First-principles data

Pt2Ni3Al5 [P4/mmm], neutral Ni vacancy (8-fold site), 40-atom cell; r2SCAN+rVV10; density of states within about 0.4 eV of the Fermi level: 0.385 states/eV per atom
cubic ScHfCo4 [F-43m], neutral cobalt-site vacancy, 24-atom simulation cell; HSE12s; density of states within about 0.4 eV of the Fermi level: 0.421 states/eV per atom; spin polarisation near the Fermi level: 14.72 %; net spin moment of the cell: 19.92 μB; largest spin moment on one atom: 2.001 μB
Au4Ag2LiCd2 [Cm]; DFT-PBEsol; density of states within about 0.4 eV of the Fermi level: 0.267 states/eV per atom; energy of mixing from Au4Ag2Li3 and Au4Ag2Cd3 in the C2/m structure: -11.35 meV/atom
monoclinic CaNi4Ga8 [C2/m], neutral gallium-site vacancy (10-fold site), 26-atom simulation cell; DFT-r2SCAN; density of states within about 0.4 eV of the Fermi level: 0.401 states/eV per atom